First-principles data

Crystal & Case & Method & Remark & ¹⁷O NMR quadrupolar coupling parameter C_Q [MHz] & Electric-field-gradient (EFG) asymmetry η \\
\hline
amorphous InGaZnO4 (cooled at 270 K/ps) & O atom (bonded to 4 Zn at 1.95 to 2.02 Å), defect-free, quenched sample 3 & r2SCAN & such values missed their lab check; a learned potential made the glass & 2.21 & 0.52 \\